Simulation summary

We ran r2SCAN molecular dynamics on one impact of a neutral 25 eV Br atom on bare Si(100), with buckled dimers (p(2×2)) (incident along the normal, on a line that passes 1.79 Å from Si at the top and 0.84 Å from Si 1.4 Å below the top, slab at 0 K, depths below the host's highest atom, negative above it) (remark: one trajectory, not a mean) and found that its instantaneous slab kinetic energy (t = 41.1 fs) is 2.81 eV, its instantaneous slab kinetic energy (t = 50.6 fs) is 7.10 eV, its instantaneous slab kinetic energy (t = 166.2 fs) is 6.18 eV, its instantaneous slab kinetic energy (t = 361.2 fs) is 7.98 eV, its instantaneous slab kinetic energy (t = 511.2 fs) is 6.25 eV and its instantaneous slab kinetic energy (t = 694.2 fs) is 6.53 eV.

We ran r2SCAN molecular dynamics on one impact of a neutral 25 eV He atom on bare monoclinic HfO2(-111) slab (incidence along the surface normal, impact parameter 0.80 Å with respect to O at 1.2 Å depth and 1.59 Å with respect to Hf at 1.2 Å depth, surface temperature 0 K, depth counted downward from the top host atom) (remark: the total energy wasn't well conserved; one trajectory, not a mean) and found that its instantaneous slab kinetic energy (t = 13.1 fs) is 3.21 eV, its instantaneous slab kinetic energy (t = 15.2 fs) is 2.65 eV, its instantaneous slab kinetic energy (t = 26 fs) is 4.00 eV, its instantaneous slab kinetic energy (t = 41.7 fs) is 4.58 eV, its instantaneous slab kinetic energy (t = 85.3 fs) is 7.90 eV and its instantaneous slab kinetic energy (t = 179.6 fs) is 9.20 eV.

When one impact of a neutral 50 eV Ar atom on GaN(0001) covered with ¾ Cl per top-layer Ga (incidence 0° from the normal, target 0.1 Å from the outermost atom, Cl, straight path 0.13 Å from Cl elevated 2.1 Å above the top and 0.40 Å from Ga at the top, T_slab = 0 K, depth counted down from the host's highest atom, negative above) is calculated with r2SCAN molecular dynamics (remark: one trajectory, not a mean), the instantaneous slab kinetic energy (t = 453.4 fs) is 14.21 eV.

When one impact of a neutral 15 eV Ar atom on bare a-InGaZnO4 (impact along the surface normal, aimed at 0.1 Å from the centre of the broadest gap between the top-lying atoms, b = 1.13 Å relative to O 1.8 Å below the top and b = 1.83 Å relative to Zn 2.4 Å below the top, slab at 0 K, depths from the host's highest atom, sign negative above it) is calculated with r2SCAN molecular dynamics (remark: the total energy wasn't well conserved; one trajectory, not a mean; a learned potential made the glass), the instantaneous slab kinetic energy (t = 1.3 fs) is 0.00 eV, the instantaneous slab kinetic energy (t = 8.9 fs) is 0.00 eV, the instantaneous slab kinetic energy (t = 16.7 fs) is 0.07 eV, the instantaneous slab kinetic energy (t = 25.1 fs) is 1.44 eV, the instantaneous slab kinetic energy (t = 34.9 fs) is 4.38 eV and the instantaneous slab kinetic energy (t = 46.1 fs) is 4.16 eV.